4H-SiC [P63mc], C on Si's site next to a vacancy of Si, 4H polytype, charge -3, spin 1/2, on the hexagonal site of Si and the quasi-cubic site of Si, about Cs symmetry, nucleus: C with 1 C at 1.57 Å and 2 Si at 1.88 Å, with the most spin by hybrid DFT (HSE06) -> carbon-13 contact hyperfine coupling 125 MHz, dipolar part of the ¹³C hyperfine interaction, (A∥ − A_iso)/2 66.7 MHz, Voronoi spin population of the atom 0.742 electrons, atomic s spin population ρs (PAW sphere) 0.031 electrons, p-orbital spin population in the atom's PAW sphere 0.376 electrons